| Formula | Space group | Functional | Lowest plasmon energy for the most conductive or the average polarisation [eV] |
|---|---|---|---|
| rhombohedral Sc₂OCl₂ | R3̄m | r2SCAN+rVV10, for the best-conducting or the mean polarisation | 0.43 |